Mo(110)-(2×1) with 0.5 ML of O in threefold hollow sites, O atom (in C9H21O3Ti; bonded to C and Ti, and to Mo of the surface) of reacted Ti(OiPr)4 (split into C9H21O3Ti (on Mo and O) and C3H7O (on Mo)), 0.55 nm⁻² coverage | PBEsol ΔSCF on r²SCAN+rVV10 geometries (remark: its lab check passed, but had no case like this; other products may be lower) | O 1s binding energy (referenced to the Fermi level, calibrated to one measured line): 531.34 eV
TaN(100) (cubic, clean, distorted), C atom (bonded to 3 H and N; one of 4 alike) of intact adsorbed Hf(NEtMe)4, 0.65 nm⁻² coverage | RPBE ΔSCF on r²SCAN+rVV10 geometries (remark: its lab check passed, but had no case like this; the thin slab distorts; the surface is metastable, as it has a lower form; the slab is probably too thin, so it may be 0.4 eV off; the hole is probably overscreened in this small cell) | C 1s binding energy (referenced to the Fermi level, calibrated to one measured line): 286.16 eV
α-cristobalite SiO2(101) with 4.9 single silanols per nm², band of the bend of OH bonded to Si (mixed with the Si-O stretch of OH bonded to Si; one mode per cell) at the reacting site before the step O-HfCl3* + H2Se → O-HfCl2(SeH)* + HCl (earlier: HfCl4 binds at O-H and loses Cl as HCl), 1.6 nm² cell | r²SCAN+rVV10 (remark: such values missed their lab check in r2SCAN+rVV10) | harmonic vibrational frequency: 911 cm⁻¹
the product complex of the gas-phase ligand exchange WOF4 + Al(CH3)2Cl → WOClF3 + Al(CH3)2F, singlet | PW6B95-D3(BJ)//ωB97X-D3(BJ) (ωB97X-V for some structures) (remark: not checked against measurements) | relative enthalpy at 298 K (vs. separated reactants): -123.8 kJ/mol
amorphous In-Ga oxide (In:Ga = 1:5), Ga atom (bonded to 4 O; 2.98 Å from the defect) at interstitial H (charge -1; as a hydroxyl; nearest metals Ga at 2.4 Å, Ga at 2.5 Å, In at 2.6 Å, Ga at 3.0 Å and Ga at 3.1 Å) | LAK on r²SCAN geometries (remark: such values missed their lab check; a learned potential made the glass; metals trap two of the electrons, and in HSE06 such forms are almost never as stable as charge +1) | ⁷¹Ga C_Q: -12.5 MHz
amorphous LaAlO3, reaction Al-O + H2O → Al-OH + H-O of one molecule with one Al-O bond, at one 1.71 Å bond picked for a low transition state, with the attacked Al bonded to 4 O, and the leaving O to 1 Al and 2 La at angles of 128° and 130° to the bond | transition-state theory on r²SCAN+rVV10 (remark: not checked against measurements; a learned potential made the glass; other bonds change too; the search is unsure in glasses with a metal; rough, as the saddle's unstable mode wasn't resolved; the attacked bond doesn't fully break; includes a lasting rearrangement of the glass; no tunnelling or back reaction) | log10 per-bond rate (s⁻¹, equilibrated with 1 bar of gas, 400 °C): 3.7 | log10 per-bond rate (s⁻¹, equilibrated with 1 bar of gas, 900 °C): 4.0
hydroxylated monoclinic ZrO2(-111) surface (4.5 bridging OH/nm²), C atom (in C9H24HfN3; bonded to 3 H and N; one of 3 alike) of the adsorbed product of the step O-H* + Hf(NEtMe)4 → O-Hf(NEtMe)3* + HNEtMe, 0.75 nm⁻² coverage | r²SCAN ΔSCF on r²SCAN+rVV10 geometries (remark: not checked against measurements; the product may have lower forms) | C 1s core-level shift (CLS) vs. C bonded to 3 H and N in gas-phase TEMAH, averaged over 4 such atoms: -0.52 eV | ΔE_IS(C 1s) relative to C bonded to 3 H and N in gaseous Hf(NEtMe)4, averaged over 4 such atoms: 0.25 eV | ΔE_FS for C 1s relative to C bonded to 3 H and N in gaseous Hf(NEtMe)4, mean of 4 such atoms: -0.77 eV
TiSi (Pnma), Pd migration by the vacancy mechanism, on Ti's site, paired with a vacancy of Ti, axes b < c < a | r2SCAN (remark: not checked against measurements; activation energies built on it missed their lab check) | diffusion barrier along [010]: 3.28 eV | E_m (3D), upper bound: 3.72 eV | peak energy of the highest impurity–vacancy exchange step, measured from the most strongly bound impurity–vacancy pair: 1.34 eV